LiNi2IrO6 in No. 146 | r²SCAN | density: 7.25 g/cm3 | energy relative to the most stable decomposition products: 70 meV per atom | E_coh: 4.66 eV atom⁻¹ | density of states at the Fermi energy: 0.22 per eV per atom
BiB2Se6 in No. 1 | r²SCAN+rVV10 | ΔE_f: -0.21 eV atom⁻¹
W3Se5S5 in No. 1 | r²SCAN+rVV10 | atomic volume: 22.8 A^3/atom
NbRuS4 in No. 12 | r²SCAN+rVV10 | calculated direct band gap: 0.47 eV
TiAu6 in P4/n | r²SCAN (remark: the magnetic order is undecided) | net magnetic moment μ: 0.02 Bohr magnetons per atom
CuGe2O5 in P21/m | r²SCAN | maximum local magnetic moment: 0.58 μB | spontaneous magnetization: 0.00 T | E(lowest non-FM order) − E(FM): -43 meV per magnetic atom
AlIrO3 in No. 7 | r²SCAN | density: 8.96 g/cm3 | energy relative to the most stable decomposition products: 127 meV per atom | E_coh: 5.80 eV atom⁻¹ | density of states at the Fermi energy: 0.28 per eV per atom
Ga2TaO5 in P1 | r²SCAN | atomic volume: 11.6 A^3/atom